| formula | symmetry | method | result |
|---|---|---|---|
| Cl₃CsHg | I4/mmm | r2SCAN+rVV10 | magnetization M 0.00 Bohr magnetons per atom |
| O₃₂V₆Zn₁₇ | P1̄ | r2SCAN | mean atomic volume 10.8 Å^3/atom |
| potassium dichloroiodate(I) | Pnma | r2SCAN+rVV10 | ΔEf -1.30 eV per atom |
| NaCa4Be5Si5 | P-6m2 | isotropic Eliashberg theory in r2SCAN | r2SCAN superconducting transition temperature from isotropic Eliashberg theory 0.2 K |